Computed values

We ran HSE06 ΔSCF on r²SCAN geometries on a Zn atom (neighbours O at 1.93, 1.98, 2.06 and 2.13 Å; nearest metal Zn at 2.80 Å; 3.3 Å from the defect) at interstitial H (charge +1; as a hydroxyl; nearest metals In at 2.5 Å, Zn at 2.6 Å, Zn at 2.8 Å, Ga at 2.9 Å and Zn at 3.2 Å) in amorphous InGaZnO4 of low density (5.53 g/cm³) (remark: not checked against measurements; a learned potential made the glass; without the cell's charged background, about 0.2 eV higher per unit of positive charge) and found that its Zn 2p BE shift vs. mean Zn BE of the defect-free film is 0.68 eV.